Computed values

Crystal & Space group & Case & Functional & Remark & Result & expt. \\
\hline
PbSe & Cmcm & sheet, 4 layers & GLLB-SC & - & calculated band gap 1.8 eV & bulk PbSe (phase not stated): band gap = 0.27 eV (300 K, direct, at L point) \\
NbW$_2$CN$_2$ & C2 & (100) face, 9.1 Å thick & PBEsol & - & calculated band gap 0.0 eV & - \\
hübnerite (manganese tungstate) & - & (001) slab, 7.5 Å film & PBEsol & - & electron affinity 4.5 eV & - \\
tetragonal WSi2 & I4/mmm & (001) surface, 11.7 Å film & PBEsol & - & density of states within about 0.2 eV of the Fermi energy 0.511 states/eV per atom & - \\
TaNbCN & P3m1 & - & PBE & - & density of states within about 0.4 eV of the Fermi energy 0.381 states/eV per atom & - \\
Si$_4$H & - & 2D form, outermost H replaced by Cl & PBEsol & - & average nearest-neighbour interatomic distance 2.235 Å; thickness d from the bottommost to the topmost atom 14.29 Å; separation between a replacement atom and the closest atom in the rest of the thin film 2.063 Å & - \\
In$_2$Sc$_4$AlN$_7$ & Imm2 & - & revPBE & - & electron band mass 0.34 m_0 & - \\
wurtzite BeO & - & - & r2SCAN & - & calculated widest gap in the density of states around E$_F$ 8.508 eV; calculated energy of the lowest unoccupied state relative to the highest occupied state 8.508 eV & band gap = 10.6 eV \\
Al2SeS & - & As substituting for Se in a sheet, 1 in 9 & HSE06@PBE & doubtful & electron affinity 5.0 eV & - \\
PdF$_4$ & I4$_1$md & (110) face, 9.3 Å thick & HSE06 & - & calculated E$_g$ (direct) 1.584 eV & - \\
2H-SiC & P6$_3$mc & (10-10) face, film thickness: 13.4 Å, termination: H & PBE+D3 & - & electron affinity 2.2 eV & - \\
ThB6 & Pm-3m & (311) surface, 3.7 Å film & r²SCAN+D4 & - & γ$_{surf}$ 2.5 J m-2 & - \\
TaWTe$_4$ & P-6m2 & - & LDA & doubtful: the average over energy may be far from the value at the Fermi level itself, and can even change the other way & density of states within about 0.4 eV of the Fermi energy 0.454 states/eV per atom & - \\
MoW2GeSi5 & Cm & - & PET-OMAD-S (machine-learned potential) & - & heat of formation -0.4 eV atom⁻¹ & - \\
MgAl$_2$ & Cmmm & (010) face, 6.3 Å thick & r2SCAN & doubtful: it includes the strain energy of another functional's geometry & γ$_{surf}$ 0.9 J m-2 & - \\
ScInAlN3 & P3m1 & neutral Al-on-In antisite, 24-atom cell, from the pure elements & r2SCAN & doubtful: it includes the strain energy of another functional's geometry & defect formation enthalpy ΔH$_f$ -2.3 eV & - \\
YSc$_2$Ga$_2$N$_5$ & R-3m & neutral point defect Vac$_{N}$ (next to 3 Ga and 3 Sc), calculated in a cell of 30 atoms & r2SCAN & - & calculated widest gap in the density of states around E$_F$ 0.813 eV; calculated energy of the lowest unoccupied state relative to the highest occupied state 0.000 eV & - \\
PtS$_2$ & P-3m1 & 2D form, 1 monolayer & PET-MAD-S 1.6+D3(BJ) (machine-learned potential) & - & energy of cleavage 0.5 J m-2 & - \\
RhCo & P-6m2 & (11-20) face, 5.3 Å thick & PBEsol & doubtful: it includes the strain energy of another functional's geometry & γ$_{surf}$ 3.0 J m-2 & - \\
MgZnNi4O8 & I-4 & - & rSCAN & doubtful: so small a gap may close between the k-points & calculated band gap 0.0 eV & - \\
Cd$_6$TeS$_3$Se$_2$ & Cm & neutral point defect Vac$_{Se}$ (site 1 of 2), relative to the pure elements, supercell of 36 atoms & PET-OMat-S+D3(BJ) (machine-learned potential) & - & defect formation enthalpy ΔH$_f$ 2.3 eV & - \\
NaLiY2Se4 & C2/m & (010) surface, 8.1 Å film & HSE06@PBE & - & calculated E$_g$ (direct) 3.058 eV & - \\
rutile GeO$_2$ & P4$_2$/mnm & (001) face, 8.7 Å thick & PBE0@PBE & - & electron affinity 5.7 eV & - \\
HfZr$_4$N$_5$ & I4/m & neutral point defect N$_{i}$, calculated in a cell of 30 atoms & r2SCAN & - & density of states within about 0.4 eV of the Fermi energy 0.268 states/eV per atom & - \\
WMoGe$_2$ & - & (10-10) thin film, approx. thickness 8 Å, Si instead of the outermost Ge & PBEsol & - & average nearest-neighbour interatomic distance 2.492 Å; thickness d from the bottommost to the topmost atom 6.982 Å; separation between a replacement atom and the closest atom in the rest of the thin film 2.471 Å & - \\
Sr$_2$CrO$_4$Cl & Pbcm & point defect Te$_{Cl}$, substitution level 1/4 & PBEsol & - & calculated widest gap in the density of states around E$_F$ 0.355 eV; calculated energy of the lowest unoccupied state relative to the highest occupied state 0.000 eV & - \\
TaMoSe$_4$ & P-6m2 & point defect W$_{Ta}$, substitution level 1/4 & optB88-vdW & doubtful & density of states within about 0.4 eV of the Fermi energy 0.305 states/eV per atom & - \\
Cs$_2$Pb$_2$Cl$_3$I$_2$Br & Pmmm & - & LDA & - & hole effective mass (harmonic mean over directions) 0.122 m_0 & - \\
CdHg$_2$Zn$_3$Se$_6$ & Cm & (010) face, 6.3 Å thick & PBE & - & ionization potential (IP) 5.7 eV & - \\
YPtSb & F-43m & - & PBEsol & - & heat of formation -1.2 eV atom⁻¹ & - \\
CsCl-type SiRu & Pm-3m & neutral point defect Vac$_{Si}$, Ru-rich case, periodic cell with 32 atoms & PBEsol & - & defect formation enthalpy ΔH$_f$ 0.2 eV & - \\
TaGe$_2$Sb & R3m & (11-20) face, 3.7 Å thick & PBEsol & - & ionization potential (IP) 4.9 eV & - \\